HfPtTi [Pnma, No. 62], at 10 GPa by MACE-MPA-0 (machine-learned potential) => volume per atom 17 Å³/atom
Ag2MnSi [Fm-3m, No. 225] by revPBE => heat of formation 0.2 eV per atom